indium gallium oxide (amorphous, 1 In per 5 Ga), O atom (bonded to 3 Ga; 2.62 Å from the defect) at interstitial H (charge +1; as a hydroxyl; nearest metals Ga at 2.5 Å, In at 2.6 Å, Ga at 2.6 Å, In at 2.6 Å and Ga at 2.7 Å) by LAK on r²SCAN geometries (remark: such values missed their lab check; a learned potential made the glass) => quadrupole coupling C_Q of ¹⁷O 4.93 MHz